When the reaction C6H15O3Si* → C6H14O3Si + H* at a full inhibitor layer of trimethoxy(propyl)silane (bound by Si(nPr)(OMe)3 → SiC6H15O3* + ½ H2; 1.9 per nm²) on clean Ru(0001) (in-plane cell area 1.57 nm²) is calculated with r2SCAN+rVV10, the d_TS(C–H) of the bond cleaved in the reaction is 1.55 Å, the d_TS(C–Ru) of the bond cleaved in the reaction is 2.13 Å, the shorter of the two scissile oxygen–ruthenium bond distances at the transition state is 2.30 Å, the oxygen–ruthenium distance in the transition state for the longer of the two such bonds broken in the reaction is 2.30 Å, the lower bound for the imaginary normal-mode frequency of the first-order saddle point is 900 1/cm and the ΔE_ZPE‡ is -0.14 eV.
When the reaction [C2H3O2]* + Ru(EtCp)(dmpd) → dmpd* + [C2H3O2]Ru(EtCp)* (Ru(EtCp)(dmpd) = (2,4-dimethylpentadienyl)(ethylcyclopentadienyl)ruthenium) at a full inhibitor layer of acetic acid (bound by AcOH → C2H3O2* + ½ H2; 6.7 per nm²) on bare Cu(111) (1.48 nm² cell) is calculated with r2SCAN+rVV10 (remark: not checked against measurements; a surface atom is drawn up, over an unknown barrier; from a constrained structure, not a true saddle), the saddle-point energy relative to the isolated reactants is 4.07 eV and the activation barrier from the adsorbed state is 4.51 eV.